Crystal	System	Method	Remark	Result
bare Cu$_{2}$O (111) substrate	Si atom (in Cl3Si; bonded to 3 Cl, and to O of the surface) of reacted SiCl4 (split into Cl3Si (on Cu and O) and Cl (on Cu)), at a coverage of 0.81/nm²	HSE06 ΔSCF on r2SCAN+rVV10 geometries	not checked against measurements; another termination may be more stable; the surface is metastable, as it has a lower form; includes a rearrangement of the slab; other products may be lower; less sure, as electrons probably drifted into a level that the hole pulls down	core-level Si 2p3/2 binding-energy shift (relative to Si bonded to 4 Cl in gaseous SiCl4) -1.41 eV
Ru(0001) with a quarter monolayer of atomic oxygen adsorbed at hcp hollows in a (2×2) arrangement	Si atom (bonded to 3 O and C) of intact adsorbed Si(nPr)(OMe)3, at a coverage of 0.57/nm²	PBEsol ΔSCF on r2SCAN+rVV10 geometries	not checked against measurements	core-level Si 2p3/2 binding-energy shift (relative to Si bonded to 3 O and C in gaseous Si(nPr)(OMe)3, after adding the adsorbate-free surface's work function) 0.31 eV